{"formula": "the gas-phase reaction InCl2(hmds) → InCl2 + hmds", "case": "hmds: bis(trimethylsilyl)amido", "xc": "a collision-limit estimate on PBE0-D3(BJ)", "remark": "not checked against measurements", "log10 of an upper bound on the high-pressure rate constant in s⁻¹ at 200 °C": -13.4, "log10 of an upper bound on the high-pressure rate constant in s⁻¹ at 300 °C": -7.5, "log10 of an upper bound on the high-pressure rate constant in s⁻¹ at 400 °C": -3.3}
{"formula": "the gas-phase reaction InH3(py) → InH3 + pyridine", "case": "py: pyridine", "xc": "a collision-limit estimate on ωB97M(2)//PBE0-D3(BJ)", "remark": "not checked against measurements", "log10 of an upper bound on the high-pressure rate constant in s⁻¹ at 200 °C": 7.9, "log10 of an upper bound on the high-pressure rate constant in s⁻¹ at 300 °C": 9.5, "log10 of an upper bound on the high-pressure rate constant in s⁻¹ at 400 °C": 10.7}
{"formula": "gas-phase reaction ZnCl2(PMe3) → ZnCl2 + PMe3", "xc": "a collision-limit estimate on ωB97M-V//PBE0-D3(BJ)", "remark": "not checked against measurements", "log10 of an upper bound on the high-pressure rate constant in s⁻¹ at 200 °C": 5.9, "log10 of an upper bound on the high-pressure rate constant in s⁻¹ at 300 °C": 7.8, "log10 of an upper bound on the high-pressure rate constant in s⁻¹ at 400 °C": 9.1}
{"formula": "gas-phase reaction RhH(PF3)4 → RhH(PF3)3 + PF3", "xc": "a collision-limit estimate on r2SCAN-D4//PBE0-D3(BJ)", "remark": "not checked against measurements", "log10 of an upper bound on the high-pressure rate constant in s⁻¹ at 200 °C": 4.8, "log10 of an upper bound on the high-pressure rate constant in s⁻¹ at 300 °C": 7.6, "log10 of an upper bound on the high-pressure rate constant in s⁻¹ at 400 °C": 9.5}